{"formula": "an O vacancy in amorphous In-Ga oxide (In:Ga = 2:1)", "xc": "DD-PBE0", "remark": "a learned potential made the glass; not checked against measurements; some of its traps are shallow in r2SCAN, and may ionise in a larger cell", "standard deviation over samples of the transition level (+2/0, between each charge's most stable site) [eV]": 0.09}
{"formula": "interstitial Cu impurity in carbon-doped silicon oxide (SiCOH) with 2 CH3 per 3 Si", "case": "q = 0, mean over supercells", "xc": "r²SCAN+rVV10 on r²SCAN geometries", "remark": "not checked against measurements; the glass is a bond-switching model; charge or spin leaves the guest in some cells; a lower path may be missing", "barrier to migrate 10 Å from its lowest site [eV]": 1.18}
{"formula": "gaseous SiMe3(NiPr2)", "case": "name: (diisopropylamino)trimethylsilane", "xc": "ωB97M-V//ωB97X-D3(BJ)", "change in the cation's energy on relaxing from the neutral's geometry [eV]": -0.42}
{"formula": "adsorbate-free Mo(110) surface", "case": "ordered monolayer of the thiol C11H22S (R-SH → RS* + ½ H2, R = undec-10-enyl), 3.58 molecules per square nanometre, with 1 in the computational cell", "xc": "rev-vdW-DF2", "remark": "this kind of calculation missed its lab check; such tilts were far too large", "tilt of the tails from the surface normal [degrees]": 50}
{"formula": "SiGe (F-43m) with In on 1.56% of the Si sites (3.7×10²⁰ cm⁻³)", "case": "ordered alloy, periodic array of neutral dopants, at the undoped r2SCAN lattice, no spin-orbit coupling", "xc": "TASK on r²SCAN geometries", "remark": "the same calculation in HSE06 missed its lab check", "computed change in the band gap on doping (between the host-like band edges) [eV]": -0.092}
{"formula": "the gas-phase dissociative electron attachment e⁻ + SnCl3Br → SnCl3⁻ + Br", "xc": "B2GP-PLYP-D3(BJ)//ωB97X-D3(BJ)", "remark": "not checked against measurements", "thermochemical threshold energy at 0 K [eV]": -1.13}
{"formula": "gaseous GeH3(iPr)", "case": "name: isopropylgermane", "xc": "ωB97M-V without VV10//ωB97X-D3(BJ)", "dipole moment [D]": 0.86}
{"formula": "two-atom system of uncharged Rh and Cs in free space", "case": "lowest-energy electronic solution found", "xc": "scalar-relativistic r²SCAN", "highest occupied orbital energy (0.35 Å apart) [eV]": -5.03, "highest occupied orbital energy (0.4 Å apart) [eV]": -4.97, "highest occupied orbital energy (0.45 Å apart) [eV]": -5.08, "highest occupied orbital energy (0.5 Å apart) [eV]": -2.66, "highest occupied orbital energy (0.6 Å apart) [eV]": -4.96, "highest occupied orbital energy (0.7 Å apart) [eV]": -3.15}